{"formula": "amorphous In-Zn oxide (In:Zn = 2:1)", "case": "In atom (bonded to 6 O; 3.00 Å from the defect) at an O vacancy holding two H (charge +2; as one H on metal and a hydroxyl; the missing O was bonded to 4 In; nearest metals In at 1.9 Å, In at 2.0 Å, In at 2.4 Å, In at 2.6 Å and In at 3.3 Å)", "xc": "HSE06 on r²SCAN geometries", "remark": "such values missed their lab check, which had only other elements; a learned potential made the glass; includes a lasting rearrangement of the glass", "quadrupole coupling C_Q of ¹¹⁵In [MHz]": 225}
{"formula": "reaction Sc(MeCp)3* + H* → Sc(MeCp)2* + MeCpH* on Al/Sc-terminated Al3Sc(111) precovered with 6.9 H per nm²", "case": "2.03 nm² cell, MeCpH: 1-methylcyclopentadiene", "xc": "harmonic transition-state theory on r²SCAN+rVV10//rev-vdW-DF2", "remark": "the same calculation in rev-vdW-DF2 missed its lab check on clean surfaces' barriers; the surface itself rearranges; the layer rearranges into a higher form than its reference, and a lower one may exist; the search may have missed a lower arrangement of the layer; the path may rise further; the barrier may be too low, as DFT didn't follow the whole path; only an estimate, as no saddle converged; may be too fast, as any rise to the separated fragments isn't counted", "log10 of the forward rate constant in s⁻¹ (200 °C, per site at unit coverages)": -2.4, "log10 of the forward rate constant in s⁻¹ (300 °C, per site at unit coverages)": 0.5, "log10 of the forward rate constant in s⁻¹ (400 °C, per site at unit coverages)": 2.5}
{"formula": "amorphous Ga-Zn-O with Ga:Zn = 1:1", "case": "O atom (bonded to 2 Ga and 1 Zn at 1.82 to 1.94 Å) (the lower in coupling of 2 such), defect-free, quenched sample 7", "xc": "HSE06 on r²SCAN geometries", "remark": "such values missed their lab check; a learned potential made the glass", "quadrupole coupling C_Q of ¹⁷O [MHz]": 4.24}
{"formula": "(101) surface of α-cristobalite SiO2 with 4.9 Q³ silanols/nm²", "case": "band of the Si-O stretch of OH bonded to Si (mixed with the motion of the slab's own bonds; the lower in wavenumber of 2 such; 3 modes per cell) at the reacting site after the step O-SiMe3* + MoO2Cl2 → O-MoO2Cl* + SiMe3Cl (earlier: SiMe3(NMe2) binds at O-H and loses NMe2 as HNMe2), 1.6 nm² cell", "xc": "GGA-PBEsol", "remark": "not checked against measurements; the product may have lower forms; rough, from few k-points", "infrared intensity (per cell, summed over both in-plane directions) [km/mol]": 510}
{"formula": "ZnInGaO4", "sg": "#160", "case": "As_O defect, ordered model, (1 Ga + 3 Zn)-coordinated O site, neutral, 1 unpaired electron", "xc": "HSE", "on-site force constant of As (softest direction) [eV/Å²]": 9.6, "on-site force constant of As (intermediate direction) [eV/Å²]": 13.7, "on-site force constant of As (stiffest direction) [eV/Å²]": 13.8}
{"formula": "pristine (100) face of MgO", "case": "ordered monolayer of the alcohol C10H5F17O (R-OH → RO* + H*, R = 1H,1H,2H,2H-perfluorodecyl, H* on a surface anion), 3.79 molecules per nm², 2 per cell", "xc": "rev-vdW-DF2", "remark": "this kind of calculation missed its lab check; such tilts were far too large; protons moved, so the layer isn't quite the equation's product", "mean tilt of the tails from the surface normal [degrees]": 22.5}
{"formula": "β-Ga2O3", "case": "Zn_Ga-Fe_Ga, charge +2, spin 3, on the Ga site with 4 O at a mean 1.84 Å and the Ga site with 6 O at a mean 2.00 Å, about C1 symmetry, nucleus: O with 3 Ga at 1.86 to 2.02 Å, 6.53 Å from the atom with the most spin", "xc": "HSE", "remark": "the ground state is unsure", "isotropic ¹⁷O hyperfine coupling a [MHz]": -8.48, "axial ¹⁷O hyperfine coupling b (A∥ = a + 2b) [MHz]": -6.30, "quadrupole coupling eQVzz/h of ¹⁷O [MHz]": 1.43, "field-gradient asymmetry η": 0.10, "net spin on the atom (in its Voronoi cell) [electrons]": 0.222, "net s spin on the atom (in its PAW sphere) [electrons]": 0.008}
{"formula": "diffusion of the interstitial B along the coincidence interface of tetragonal WSi2(110) with Ti-terminated TiN(111)", "case": "matched at 4:9 surface cells, rotated by 0.2°, TiN strained by 1.2% and 0.4%", "xc": "RPBE", "remark": "the same calculation in r2SCAN missed its lab check; an idealized interface", "migration barrier (along [-111]) [eV]": 2.32, "migration barrier (in the plane, perpendicular to [-111]) [eV]": 2.32, "migration barrier in the easiest direction minus the bulk's [eV]": 0.93, "migration barrier in the easiest direction minus the bulk's, plus the segregation energy [eV]": -1.18}
{"formula": "zinc blende AlN with Li on 12.5% of the cation sites and Hf on 25% of the cation sites", "case": "stress-free, one quasi-random Al30Hf12Li6N48 cell", "xc": "r²SCAN+rVV10", "mean Bader charge of Al [e]": 2.48, "mean Bader charge of Li [e]": 0.87, "mean Bader charge of Hf [e]": 2.29, "mean Bader charge of N [e]": -2.23}
{"formula": "the reaction CH3NH2* → CH2NH2* + H* on Al-terminated NiAl(100)", "xc": "optB88-vdW//rev-vdW-DF2", "remark": "the same calculation in rev-vdW-DF2 missed its lab check", "activation barrier from the adsorbed reactant [eV]": 1.27, "energy of the transition state relative to the gas-phase reactant [eV]": -0.21}
{"formula": "HfO2", "sg": "#29", "case": "Sc_Hf-F_O, in its lowest form at each charge", "xc": "DD-r²SCAN", "remark": "not checked against measurements", "relaxation volume (charge -2, Fermi level at the valence band top) [Å³]": 5.2, "relaxation volume (charge -2, Fermi level at the conduction band bottom) [Å³]": 1.6, "slope of the formation energy with tensile biaxial strain in the (001) plane (charge -2, Fermi level at the valence band top) [meV/%]": 12, "slope of the formation energy with tensile strain under uniaxial stress along [100] (charge -2, Fermi level at the valence band top) [meV/%]": 41}
{"formula": "unpassivated (10-10) face of wurtzite ZnO", "case": "ordered monolayer of the carboxylic acid C19H38O2 (R-COOH → RCOO* + H*, R = octadecyl, H* on a surface anion), 2.98 molecules per nm², 1 per cell", "xc": "r²SCAN+rVV10 on rev-vdW-DF2 geometries", "remark": "this kind of calculation missed its lab check; such changes were mostly too negative", "change in work function on coating (the step in the vacuum level, with no band bending) [eV]": -0.72}
{"formula": "NH3 on Mo(321) precovered with 1.2 ethylbenzene molecules per nm²", "case": "1.67 nm² cell, PhEt: ethylbenzene", "xc": "rev-vdW-DF2", "remark": "this method missed its lab check on clean surfaces", "adsorption energy (negative if bound) [eV]": -1.00}
{"formula": "an O vacancy near the interface of Al2O3/SiO2 on Si(001)", "case": "2.6 Å into the amorphous SiO2 from interface 4, the lower (001) face of Si against SiO2, at a site bonded to 2 Si", "xc": "r²SCAN", "remark": "one site in one model; the defect moves or rebonds away from this site; the same calculation in HSE06 missed its lab check", "effective correlation energy U (charge +1) [eV]": -0.91}
{"formula": "aqueous cleavage of the Si-N bond of SiCl(OH)2-NHSiH3 (a cluster model of nitride with leftover Cl) by two HF", "case": "3 further explicit waters, etchant at 1 mol/L, its parts already together, associative path", "xc": "ωB97M-V/C-PCM//B3LYP-D4", "remark": "this method missed its lab check; the change with temperature is unreliable; ωB97M-V's Si-N barriers are far below those from measured etch rates", "log10 of the Eyring rate per bond in s⁻¹ (80 °C, 1 mol/L of preassociated etchant)": 2.6}
{"formula": "IrSi", "sg": "#62", "case": "Zr_Ir defect", "xc": "optB86b-vdW on r²SCAN geometries", "remark": "not checked against measurements; may not be converged with the cell's size", "solution energy (against bulk Zr and bulk Ir) [eV]": 0.30}